Calculated properties

When the aqueous equilibrium [Hf(H2O)8]⁴⁺ + F⁻ ⇌ [HfF(H2O)7]³⁺ + H2O is calculated with PBE0-D3(BJ)/SMD//B3LYP-D4 with no outer waters (remark: the same calculation in ωB97M-V/SMD missed its lab check; the method's mean absolute error on like measurements is 8.8 log units), the log10 of the binding constant at 25 °C is 27.8.
When O vacancy in the vicinity of the a-InGaZnO4/a-HfO2 interface (6.3 Å into the amorphous InGaZnO4 from interface 1, at a site bonded to 2 Ga + 1 In) is calculated with DFT-HSE06 (remark: one site in one model), the net spin moment (charge state 0) is 0.00 μB and the shortest distance across the vacancy, Ga-In (charge state 0) is 2.77 Å.